First-principles data

With r²SCAN, we obtain for Zn2Si2As3P (space group C2) a mean on-site force constant Φ_ii of Zn of 111 N/m, a mean on-site force constant Φ_ii of Si of 220 N/m, a mean on-site force constant Φ_ii of As of 188 N/m and a mean on-site force constant Φ_ii of P of 199 N/m.
Calculations on free holes in CuGa2AsSe2 (space group I-4m2, #119) with HSE06 with spin–orbit coupling yield a thermopower at 300 K for a doping level of 1e+18 cm⁻³ of 451 μV/K, a thermopower at 300 K for a doping level of 1e+19 cm⁻³ of 269 μV/K, a thermopower at 300 K for a doping level of 1e+20 cm⁻³ of 128 μV/K and a thermopower at 300 K for a doping level of 1e+21 cm⁻³ of 47 μV/K.